Simulation summary

HSE06 hybrid DFT gives Sc4Ag2HgAl in R-3m (on the lattice of Sc4Ag2ZnAl) (remark: doubtful: differences from other cells or methods may come from unequal k-meshes, smearings or other settings) a single-crystal elastic constant C44 of 35.11 GPa.